Simulation summary

With GFN1-xTB (tight binding), we obtain for a neutral Ge vacancy (site 5 of 7) in Ge7C (P-3m1) (48-atom cell) a D(E) averaged from about 0.4 eV below to about 0.4 eV above EF of 0.224 states/eV per atom.
Calculations on a neutral Ti-site vacancy (V(Ti)) (site 1 of 3) in Ti5NbRu6 (I4/mmm) (supercell size: 24 atoms) with PBEsol (remark: doubtful) yield a D(E) averaged from about 0.4 eV below to about 0.4 eV above EF of 0.373 states/eV per atom.